Cu3BS4 (space group I-42m) / r2SCAN+D3(BJ) / DOS within ~0.2 eV of EF 0.594 states/eV per atom
monoclinic PdNbTaTe6 (space group Cm, #8) / HSE06 / DOS within ~0.2 eV of EF 0.204 states/eV per atom
orthorhombic WYO4 (space group Cmmm, #65) / TASK / DOS within ~0.2 eV of EF 0.405 states/eV per atom
Zr4P (space group Pm-3m) / PBEsol / DOS within ~0.2 eV of EF 1.111 states/eV per atom / polycrystalline shear modulus in the Voigt-Reuss-Hill approximation 53.27 GPa / Hill-averaged Young's modulus 138.1 GPa / elastic stiffness coefficient c11 248.6 GPa / elastic stiffness coefficient c12 45.25 GPa / elastic stiffness coefficient c44 33.49 GPa